Computed values

amorphous InGaZnO<sub>4</sub> quenched at 270 K/ps, Ga atom (bonded to 4 O at 1.80 to 1.88 Å), defect-free, melt-quenched sample 8 by LAK on r2SCAN geometries (remark: such values missed their lab check; a learned potential made the glass) => ⁷¹Ga NMR quadrupolar coupling parameter C_Q -16.3 MHz
interstitial oxygen at the commensurate Ru(0001)/Al<sub>3</sub>Sc(111) interface, area per solute 0.87 nm², surface cell ratio 3:13, relative rotation 16.1°, residual Ru strain 2.7% / 2.7% by DFT (PBEsol) (remark: the same calculation in r2SCAN missed its lab check; an idealized interface, with no sites tried inside the Ru; the conductor would break within itself first) => Rice-Wang embrittlement energy per solute atom, signed negative for embrittlers and positive for cohesion enhancers, solute ending up on the Ru fracture surface 0.22 eV
slab model of the orthorhombic Pca21 ZrO<sub>2</sub> (100) surface (free-standing, 5 cation layers), c as the polar axis, unpassivated by one-shot HSE06 on r2SCAN+rVV10 orbitals and geometries (remark: not checked against measurements; it may have no barrier to the lower form; only metastable; the k-mesh can miss a band edge) => electron affinity measured from the bulk E<sub>C</sub> to the mean of the two surface vacuum levels 2.91 eV
cubic C [Fd-3m], Mn<sub>i</sub> defect by G₀W₀@r2SCAN + r2SCAN relaxation energies (remark: a lower state may be missing; less sure for a partly filled d or f shell; the host's gap may be too narrow; not converged with the cell's size; not checked against measurements) => (0/+) level relative to the valence band maximum 2.14 eV
hydroxylated α-cristobalite SiO<sub>2</sub>(101) surface with a single-silanol density of 4.9 OH/nm², etch step (*CH2)(*O)2SiF + H(g) → (*O)2SiF• + *CH3 (H• breaking the Si-C back bond, from the C side; CH2 in place of one of the site's O neighbours), surface unit cell of 1.63 nm² by r2SCAN+rVV10 (remark: the product probably lies well above its usual form) => zero-point correction to ΔE<sub>r</sub>, infinitely separated reactants to product 0.25 eV
monoclinic ordered In<sub>0.125</sub>Al<sub>0.875</sub>N [Cm], W<sub>i</sub> defect, ordered alloy by r2SCAN with HSE06 band edges (remark: a lower state may be missing; a charge may not be stable; a further charge may be stable) => highest stable defect charge state 6 e
AlH<sub>2</sub>(CH<sub>3</sub>)* → AlH<sub>2</sub>* + CH<sub>3</sub>* on Al-terminated Al<sub>3</sub>Ta(110) by r2SCAN+rVV10//rev-vdW-DF2 (remark: the same calculation in rev-vdW-DF2 missed its lab check) => activation barrier relative to the adsorbed reactant 1.02 eV, transition-state energy referenced to the vapour-phase reactant -1.44 eV
the reactant complex of the gas-phase oxidative addition RhCp + SiH2Cl2 → Rh(SiH2Cl)CpCl, triplet by ωB97M-V//ωB97X-D3(BJ) (remark: not checked against measurements) => relative enthalpy ΔH at 298 K (isolated reactants taken as zero) -119.8 kJ/mol
S diffusing along the Σ11 (113)[1-10] STGB of fcc Rh by DFT (PBEsol) (remark: the same calculation in r2SCAN missed its lab check) => sum of migration energy along [1-10] and any defect formation energy 2.05 eV, sum of migration energy along [33-2] and any defect formation energy 2.39 eV, minimum activation energy over directions, referenced to bulk diffusion -0.45 eV, segregation-corrected activation energy difference, Q<sub>gb</sub> + E<sub>seg</sub> − Q<sub>bulk</sub> (easiest direction) -1.13 eV
otherwise H-terminated Ge(110), reaction SiH2Cl* → SiH* + HCl(g) (elimination from an adsorbed fragment; the group's Cl leaves with one of its own H atoms) at two bonded surface atoms (Ge-SiH2Cl and Ge-H), surface cell area 1.36 nm² by r2SCAN+rVV10 (remark: not checked against measurements) => ΔE<sub>rxn</sub> (separated products) 2.82 eV, surface reaction energy excluding product desorption 2.51 eV, desorption energy E<sub>des</sub> (gaseous product) 0.31 eV
the reaction CH3N(C)CH2CN(CH)CH3* → CH3N(C)CH2C* + CH3NCH* on Ni(111) by harmonic transition-state theory on rev-vdW-DF2 (remark: this method missed its lab check on barriers) => log₁₀ of the forward rate constant k<sub>f</sub> (s⁻¹) at 200 °C 7.6, log₁₀ of the forward rate constant k<sub>f</sub> (s⁻¹) at 300 °C 8.6, log₁₀ of the forward rate constant k<sub>f</sub> (s⁻¹) at 400 °C 9.3, log10 of the reverse rate constant in s⁻¹ at 300 °C, per site at unit coverages 1.6
the reaction Ir(acac)(CO)* → Ir(CO)* + acac* on Al/Ir-terminated IrAl(110), acac: acetylacetonate by harmonic transition-state theory on optB88-vdW//rev-vdW-DF2 (remark: the same calculation in rev-vdW-DF2 missed its lab check on barriers; the barrier may be far too high, as the path may not begin at the reactant's lowest pose) => log₁₀ of the forward rate constant k<sub>f</sub> (s⁻¹) at 200 °C 7.3, log₁₀ of the forward rate constant k<sub>f</sub> (s⁻¹) at 300 °C 8.6, log₁₀ of the forward rate constant k<sub>f</sub> (s⁻¹) at 400 °C 9.5, log10 of the reverse rate constant in s⁻¹ at 300 °C, per site at unit coverages 8.0